formula  case  functional  remark  result
polar orthorhombic (Pca21) HfO2 with La on 6.25% of the cation sites and compensating vacancies on 1.56% of the O sites, with the dopants filling adjacent cation planes in turn, normal to the polar phase's c axis  stress-free, Hf30La2O63 cell, uniform polarization reversal with oxygen crossing the cation planes, through Pbcm  r2SCAN  not checked against measurements  ΔEsw (switching barrier) 151.9 meV per formula unit; energy difference between the reversed and initial states at fixed dopant positions -0.1 meV per formula unit; c-axis spontaneous polarization, half the polarization change on switching 65.1 μC cm⁻²
HfO2 (polar orthorhombic Pca2₁) doped with Bi on 6.25% of the cation sublattice and charge-balanced by vacancies on 1.56% of O sites  unstressed, a single quasi-random Hf30Bi2O63 supercell, uniform P reversal in which polar and spacer layers trade places  HSE06 on r2SCAN+rVV10 geometries  not checked against measurements; may be too low, as this method's own top may lie elsewhere  ΔEsw (switching barrier) 46.2 meV per formula unit
wurtzite AlN with 25% La on the cation sublattice, the La atoms filling neighboring basal planes in turn  mechanically free, Al36La12N48 cell, lowest of the unconstrained pathways found for reversing the polarization of 48 formula units  PBEsol  not checked against measurements; the path passes a structure below both polar states  ΔEsw (switching barrier) 73.6 meV per formula unit
wz-GaN:Zn,Ti with 4.17% Zn and 4.17% Ti as percentages of all cation sites  0 GPa, one Ga44Zn2Ti2N48 quasirandom supercell, lowest of the unconstrained ferroelectric switching paths found, 48 formula units  r2SCAN+rVV10  not checked against measurements  ΔEsw (switching barrier) 118.2 meV per formula unit